Simulation summary

r2SCAN gives Ag_Ti in ordered PbZr0.5Ti0.5O3 (space group R3m) a shortest Ag–O separation, defect charge 0 of 2.01 angstrom, an off-center distance of the Ag dopant, charge state 0 of 0.12 angstrom, a shortest Ag–O separation, defect charge -2 of 2.12 angstrom, an off-center distance of the Ag dopant, charge state -2 of 0.04 angstrom, a shortest Ag–O separation, defect charge -3 of 2.08 angstrom and an off-center distance of the Ag dopant, charge state -3 of 0.77 angstrom.